Computed values

According to r2SCAN, rhombohedral Rh4Cu (R-3m) has a shear modulus of 130 GPa and a Young's modulus of 333 GPa.
At the r2SCAN level, orthorhombic YPaOs (Pnma) shows a shear modulus of 51 GPa and a Young's modulus of 132 GPa.
According to r2SCAN, tetragonal Ba2Ni2O5 (I41/amd) has a shear modulus of 42 GPa and a Young's modulus of 109 GPa.
At the r²SCAN+rVV10 level, tetragonal Sr4Sb2Te (I-42d) shows a shear modulus of 23 GPa and a Young's modulus of 57 GPa.
At the r²SCAN+U level, monoclinic Fe3GeO6 (Cm) shows a shear modulus of 54 GPa and a Young's modulus of 144 GPa.
At the r2SCAN level, LiBe2AlO4 (R3m) shows a shear modulus of 138 GPa and a Young's modulus of 331 GPa.
According to r²SCAN+rVV10, cubic Zn4Sn5Bi6Te (F-43m) has a shear modulus of 20 GPa and a Young's modulus of 53 GPa.
At the r2SCAN level, tetragonal W4Al (I4/m) shows a shear modulus of 134 GPa and a Young's modulus of 345 GPa.
According to r²SCAN+rVV10, monoclinic Tl4SnS4 (C2/m) has a shear modulus of 14 GPa and a Young's modulus of 37 GPa.
According to r²SCAN+U, orthorhombic CuCdFeSnO5 (Pmn21) has a shear modulus of 43 GPa and a Young's modulus of 118 GPa.
At the r2SCAN level, tetragonal YTi4Mn2 (I4/mmm) shows a shear modulus of 41 GPa and a Young's modulus of 105 GPa.
At the r2SCAN level, tetragonal ErCrCoSi2 (P4/nmm) shows a shear modulus of 63 GPa and a Young's modulus of 162 GPa.
At the r2SCAN level, monoclinic Ti2V3N5 (C2/m) shows a shear modulus of 189 GPa and a Young's modulus of 460 GPa.
At the r2SCAN level, orthorhombic Cr2BC (Cmcm) shows a shear modulus of 193 GPa and a Young's modulus of 468 GPa.
According to r2SCAN, hexagonal TaReB4 (P-6m2) has a shear modulus of 223.7 GPa and a Young's modulus of 539 GPa.
According to r2SCAN, triclinic FeNb5O14 (P1) has a shear modulus of 65 GPa and a Young's modulus of 172 GPa.
At the r²SCAN+rVV10 level, trigonal NaLiBeS2 (P3m1) shows a shear modulus of 30 GPa and a Young's modulus of 76 GPa.
According to r2SCAN, tetragonal NaBaV2O5 (P4/mmm) has a shear modulus of 68 GPa and a Young's modulus of 170 GPa.
According to r²SCAN+rVV10, orthorhombic MgHgS2 (Pna21) has a shear modulus of 16 GPa and a Young's modulus of 45 GPa.
According to r2SCAN, orthorhombic Sn4Ge (Imma) has a shear modulus of 28 GPa and a Young's modulus of 69 GPa.
At the r²SCAN+rVV10 level, Co2NbN2 (C2/m) shows a shear modulus of 85 GPa and a Young's modulus of 229 GPa.
At the r2SCAN level, aragonite-type SrCO3 shows a shear modulus of 33 GPa and a Young's modulus of 85 GPa. Experiment gives SrCO3 (Pnma) a shear modulus of 32 GPa (strontianite (aragonite type), single crystal, 298 K, aggregate from single-crystal stiffnesses, Brillouin spectroscopy).
According to r2SCAN, rhombohedral ScGaAl2O6 (R3) has a shear modulus of 112 GPa and a Young's modulus of 287 GPa.
According to r2SCAN, monoclinic BeB2O4 (P21/m) has a shear modulus of 162 GPa and a Young's modulus of 400 GPa.
At the r²SCAN+U level, tetragonal RbAgFeF6 (P-421m) shows a shear modulus of 22 GPa and a Young's modulus of 57 GPa.
At the r2SCAN level, tetragonal Ag2GaAlTe4 (I-4) shows a shear modulus of 18 GPa and a Young's modulus of 47 GPa.
According to r2SCAN, trigonal LaCe2YO6 (P3m1) has a shear modulus of 38 GPa and a Young's modulus of 104 GPa.
At the r²SCAN+rVV10 level, monoclinic Cu2GaAl3P2Se4 (C2) shows a shear modulus of 36 GPa and a Young's modulus of 94 GPa.
According to r²SCAN+rVV10, K4Mg2OsTaO6F6 (P3m1) has a shear modulus of 48 GPa and a Young's modulus of 122 GPa.
According to r2SCAN, tetragonal ZrReO4 (I41md) has a shear modulus of 86 GPa and a Young's modulus of 229 GPa.
At the r²SCAN+U level, tetragonal WBO4 (I41/amd) shows a shear modulus of 129 GPa and a Young's modulus of 334 GPa.
According to r2SCAN, hexagonal Mn3Fe2Al3 (P63/mcm) has a shear modulus of 68 GPa and a Young's modulus of 172 GPa.